Calculations on orthorhombic CS₂ [Cmce] (at 4 GPa) with HSE12s yield a calculated minimum direct energy gap of 3.195 eV.